{"formula": "HfTiSe₃Te", "sg": "P2₁/m", "xc": "optB88-vdW", "remark": "doubtful: the average over energy may be far from the value at the Fermi level itself, and can even change the other way", "DOS near E_F (about ±0.4 eV) [states/eV per atom]": 0.398}